- amorphous Ga-Zn oxide (Ga:Zn = 1:2), Zn atom (bonded to 4 O at 2.02 to 2.12 Å), defect-free, quenched sample 1: HSE06 on r2SCAN geometries (remark: such values missed their lab check; a learned potential made the glass) quadrupole coupling C_Q of ⁶⁷Zn -14.9 MHz
- hexagonal HfB$_2$ (hafnium diboride) (P6/mmm), Ru$_\text{i}$ diffusion: PBEsol on r2SCAN geometries (remark: not checked against measurements; may not be converged with the cell's size) solution energy at the highest saddle (against bulk Ru) 12.18 eV
- monoclinic ordered Hf$_{0.5}$Zr$_{0.5}$O$_2$ (Pc), magnesium on the hafnium site (Mg$_\text{Hf}$), net magnetization 1 μB (q = +1), 0 μB (q = 0), metastable geometry for q = 0: r2SCAN (remark: the same atoms are lower as another defect; such values missed their lab check) effective phonon energy (charge +1, along the +1/0 configuration coordinate) 32 meV, relaxation energy (charge 0, from the geometry of charge +1) 1.26 eV, Huang Rhys factor (charge 0, from the geometry of charge +1) 29, effective phonon energy (charge 0, along the +1/0 configuration coordinate) 39 meV, emission width at 0 K (electron capture at charge +1) 0.60 eV
- Nb(110) with its terrace covered by 4.9 Cl per nm², etch step *NbCl3 + *Cl → NbCl4(g) (the Nb is an adatom, and takes Cl from the terrace), surface unit cell of 1.23 nm²: RPBE//r2SCAN+rVV10 (remark: not checked against measurements; the open-shell product is less sure) reaction energy (to the separated products) 2.37 eV, desorption energy of the gaseous product 1.94 eV, desorption energy of the gaseous product (from its lowest adsorbed form found) 2.42 eV